We ran DFT-PBEsol on the (010) surface of LiC2HO2 [P-1] (14.1 Å film) and found that its CBM depth below vacuum is 3.33 eV.
We ran WC on a Ga$_3$Al$_2$PAs$_4$(010) slab [#8] (t$_{film}$ = 6.0 Å) and found that its CBM depth below vacuum is 4.83 eV.
When an atomically thin sheet of InSb$_3$STe$_5$ [#8] (3-layer) is calculated with PBEsol+D3 (remark: doubtful), the CBM depth below vacuum is 4.96 eV.
We ran DFT-PBEsol on the (100) surface of Cd5S3Te2 [Imm2] (6.5 Å film) and found that its CBM depth below vacuum is 3.97 eV.
We ran DFT (r2SCAN) on a BaPbF$_6$(11$\bar{2}$0) slab [#148] (t$_{film}$ = 3.7 Å) and found that its CBM depth below vacuum is 5.18 eV.
We ran HSE06+D3(BJ) on an atomically thin sheet of HfZrTi$_2$Se$_8$ [#12] (2-layer) (remark: doubtful: this k-mesh is coarse for a metal) and found that its CBM depth below vacuum is 5.24 eV.
When a BaPd$_4$Ge$_4$(001) slab [#87] (t$_{film}$ = 4.8 Å) is calculated with hybrid DFT (HSE06) (remark: doubtful), the CBM depth below vacuum is 4.44 eV.
We ran hybrid DFT (HSE06) on the (11-20) surface of In2S3 [R-3c] (9.9 Å film) and found that its CBM depth below vacuum is 5.33 eV.